First-principles data

GGA-PBEsol run on calcite (CaCO3) finished: static dielectric constant ε0 = 9 [experimental value: static permittivity 8 (calcite)]
GGA-PBE run on Co1 Fe2 Ni1 [P4/mmm] finished: stiffness matrix element C33 = 213.6 GPa, stiffness matrix element C44 = 105.6 GPa, maximum spin magnetic moment on a single atom = 2.743 μB